Formula & System & Method & Remark & O K-edge XANES onset energy at σ = 0.25 Mb [eV] & Centre of gravity of the oxygen K-edge X-ray absorption spectrum over 528–548 eV [eV] & O K-edge XANES peak energy (peak 1 of 2) [eV] & hν at the 2nd of 2 O K-edge absorption maxima [eV] \\
\hline
InGaZnO$_4$ in the amorphous phase & O atom (of a hydroxyl; neighbours Ga at 1.92 Å (which has 4 O), Zn at 2.16 Å (5 O); H at 0.975 Å; 0.97 Å from the defect) at interstitial H (charge +1; as a hydroxyl; nearest metals Ga at 2.3 Å, Zn at 2.4 Å, Zn at 2.6 Å, In at 2.8 Å and In at 2.8 Å), broadening width 1 eV, energies corrected to reproduce the experimental peak in ZnO & LAK with a full core hole on r2SCAN geometries & such values missed their lab check; a learned potential made the glass; includes a lasting rearrangement of the glass & 533.48 & 539.21 & 536.8 & 542.7 \\